DFT results

r²SCAN on r²SCAN+rVV10 geometries gives a substrate-free Hf₀.₅Zr₀.₅O₂ film 6 cation layers thick, cut parallel to the (1̄11) plane of the monoclinic P21/c crystal (Hf and Zr in alternate planes, bare, doped with 1 Be for Hf and 1 O vacancy per 44 Å² cell, dopants in the outermost cation layer) (remark: not checked against measurements) a dopant solution energy per Be atom, wurtzite BeO consumed and monoclinic HfO₂ released of 1.038 eV per Be and an E_vac offset change vs. undoped film (dopant-side face − far face) of 0.27 eV.